First-principles data

When SnSi<sub>3</sub>Ge<sub>2</sub>N<sub>8</sub> [Pm] is calculated with PBEsol, the static dielectric constant is 10.5.

When double perovskite Sr<sub>2</sub>AlTaO<sub>6</sub> [Fm-3m] (+1% biaxial strain in the (110) plane) is calculated with r²SCANh, the computed smallest direct gap is 4.929 eV.

We ran GLLB-SC on GeC<sub>2</sub>N<sub>4</sub> [Pn-3m] (on the lattice of SiC2N4) and found that its computed band gap is 7.77 eV.

When WReSe<sub>3</sub>Te [P3m1] is calculated with optB86b-vdW, the volume is 21.4 Å³ per atom.

When NaLiO<sub>2</sub> [P-6m2] is calculated with PBEsol, the volume is 10.9 Å³ per atom.

We ran PBEsol on KMnS<sub>2</sub> [I-4m2] (remark: not the ground state) and found that its lowest optical phonon at the zone centre (negative if imaginary) is 107.3 cm⁻¹.

We ran HSE06 on La3Tl3S3Te2Se [Cm] and found that its mean distance from Se to its 6 nearest neighbours is 3.166 Å and its mean distance from Te to its 6 nearest neighbours is 3.295 Å.

When epsilon-Cu3Sn [Pmmn] (+4.5% shear strain between [010] and [100]) is calculated with BEEF-vdW, the density of states within about 0.2 eV of the Fermi level is 0.273 states/eV per atom, the energy relative to the unstrained cell is 4.798 meV/atom and the shear stress is 2.212 GPa.

When SrAgIn<sub>2</sub>Ge [I4mm] is calculated with PBEsol, the formation energy is -0.38 eV per atom.

When SrPdAu<sub>4</sub> [P-6m2] is calculated with HSE06, the density of states within about 0.2 eV of the Fermi level is 0.262 states/eV per atom, the shear modulus (Hill average) is 39.38 GPa, the Young's modulus (Hill average) is 104.7 GPa, the elastic constant C11 is 152.1 GPa, the elastic constant C12 is 71.64 GPa and the elastic constant C13 is 72.09 GPa.

We ran PBEsol on Cs3WO3F3 [R3] and found that its shear modulus (Hill average) is 9.20 GPa, its Young's modulus (Hill average) is 25.13 GPa, its elastic constant C11 is 45.18 GPa, its elastic constant C12 is 30.00 GPa, its elastic constant C13 is 25.22 GPa and its elastic constant C33 is 33.99 GPa.

We ran SevenNet-l3i5 (machine-learned potential) on Sc<sub>3</sub>PS<sub>2</sub> [Immm] and found that its volume is 18.3 Å³ per atom.